First-principles data

PBEsol (partly with r2SCAN force constants) + T-matrix and Boltzmann transport gives Se replacing C (SeC) in 4H-SiC [P6₃mc] (4H polytype, hexagonal (h) C site, charge +2, no free-carrier scattering, 1e20 defects/cm³, averaged over directions) (remark: the same calculation in r2SCAN missed its lab check on dopants that give free carriers; the defect's scattering is probably a little low) a lattice thermal conductivity κ_L at 300 K including only the force-constant perturbation of the defect of 301 W/(m·K).
transition-state theory on optB88-vdW//r2SCAN+rVV10 gives the reaction O-H* + Hf(MeCp)2Me2 → O-Hf(MeCp)Me2* + MeCpH (Hf(MeCp)2Me2 = dimethylbis(methylcyclopentadienyl)hafnium) at a full inhibitor layer of (dimethylamino)trimethylsilane (bound by SiMe3(NMe2) + H* → SiC3H9* + C2H7N; 2.5 per nm²) on amorphous HfO₂ film surface with an areal OH density of 6.7/nm² (1.19 nm² cell, gas at 10 Pa) (remark: not checked against measurements; from a constrained structure, not a true saddle; one patch of a glass that a learned potential made; the final products' energy is unknown; with estimated vibrations) a log10 of the net rate per site in s⁻¹ at 150 °C, for this reaction in the absence of competing ones of -35.9, a log10 of the net rate per site in s⁻¹ at 250 °C, for this reaction in the absence of competing ones of -29.6 and a log10 of the net rate per site in s⁻¹ at 350 °C, for this reaction in the absence of competing ones of -25.3.
r2SCAN+rVV10 predicts that the reaction Si-O + H2O → Si-OH + H-O of one molecule with one Si-O bond in amorphous SiO2 of low density (at one 1.63 Å bond picked for a low transition state and for a low product, with the attacked Si bonded to 4 O, and the leaving O to 2 Si at an angle of 160° to the bond) (remark: not checked against measurements; the glass is a bond-switching model) has an initial-state energy (molecule next to the bond) referenced to the free gas and the bare glass of -0.56 eV.
DFT-r2SCAN gives O interstitial in low-density amorphous InGaZnO₄ (5.24 g/cm³) (charge -2, as an oxide ion, with O bonded to Ga at 1.85 Å, Zn at 1.93 Å, In at 2.20 Å) (remark: a learned potential made the glass) a maximum harmonic wavenumber ν̃_max of the defect atoms, host held fixed of 569 cm⁻¹ and a Bader partial charge on that oxygen of -1.29 e.
DFT-r2SCAN predicts that interstitial H in V2N [P-31m] (another low site, H next to 6 V and 2 N, 1.96 Å from the nearest ideal V site) (remark: rough, from a coarse k-mesh) has a defect relaxation volume of 1.0 Å3.
rev-vdW-DF2 gives *CH₃C(C)CHC(C)CH₃ → *CH₃C(C)CHC(C)CH₂ + *H on Ru(0001) predosed with oxygen to 3.9 atoms nm⁻² (1.02 nm² cell) (remark: this method missed its lab check on clean surfaces' barriers; the layer rearranges into a higher form than its reference, and a lower one may exist) a transition-state energy relative to the adsorbed reactant of 1.05 eV, a reverse reaction barrier with respect to separately adsorbed products of 0.54 eV and a coverage-induced shift of the transition-state energy from its clean-surface value, both relative to the gas phase of 0.77 eV.
harmonic transition-state theory on RPBE//rev-vdW-DF2 gives CCCHCHCCC* → CCHCHCC* + C2* on Mo(110) (remark: the saddle has no imaginary mode on a rigid slab) a log10 of the forward rate coefficient in s⁻¹ at 200 °C of 1.8, a log10 of the forward rate coefficient in s⁻¹ at 300 °C of 3.8, a log10 of the forward rate coefficient in s⁻¹ at 400 °C of 5.2 and a log10 of the reverse rate constant in s⁻¹ at 300 °C, per site at unit coverages of -1.4.
HSE06 on r2SCAN geometries predicts that a Zn atom (bonded to 4 O; 3.57 Å from the defect) at interstitial H (charge -1; as H on metal; nearest metals Zn at 1.6 Å, In at 2.1 Å, In at 2.9 Å, In at 3.0 Å and In at 3.1 Å) in amorphous In-Ga-Zn-O (In:Ga:Zn = 4:2:3) (remark: such values missed their lab check; a learned potential made the glass; usually not the lowest form at this charge) has a ⁶⁷Zn quadrupole coupling C_Q (eQV_zz/h) of -30.4 MHz.
DFT-HSE06 gives a N vacancy (VN) in α-GaN (net spin 0 μB at charge +3 and 1 μB at charge +2) (remark: one charge is never the lowest (negative U); such energies were too low in their lab check) a vertical luminescence energy for conduction-band electron capture, initial defect charge +3 of 1.77 eV and a vertical photoionization energy for hole emission from charge state +3 of 1.44 eV.
scalar-relativistic r2SCAN predicts that an isolated neutral P–Ni atom pair (lowest electronic state found, spin-unrestricted) has an expectation value of the S² operator with the atoms 1.8 Å apart of 0.81.
RPBE predicts that an isolated Mo adatom on Cu(100) with 25% Zn in the top layer (remark: not checked against measurements; the added element's arrangement is assumed) has an E_a for hopping along the fast-diffusion direction of 0.495 eV and an adatom–substrate atom exchange barrier of 0.528 eV.
transition-state theory on rev-vdW-DF2//r2SCAN+rVV10 gives pentakis(dimethylamido)tantalum adsorbed on a full inhibitor layer of butanethiol (bound by BuSH → C4H9* + S* + ½ H2; 2.7 per nm²) on clean (110) surface of tungsten (1.48 nm² cell, gas at 10 Pa) (remark: not checked against measurements; with estimated vibrations) a common logarithm of the fraction of sites occupied by the intact molecule at equilibrium at 250 °C, disregarding reactions of -8.8.